DFT results

single Re atom on freestanding pristine monolayer WSe<sub>2</sub> in the 1H phase / RPBE on r2SCAN+rVV10 geometries (remark: not checked against measurements; a lower state that displaces an atom of the sheet isn't counted) / barrier to pass through the sheet from its deepest site: 0.74 eV
gaseous OsOCl2⁻, doublet, anion of: dichlorooxoosmium / ωB97X-D3(BJ) / Os-O distance: 1.682 Å / Os-Cl distance (center to ligand): 2.274 Å / Cl-Os-Cl angle: 125 degrees / smallest Cl-Os-O angle: 117 degrees / largest Cl-Os-O angle: 118 degrees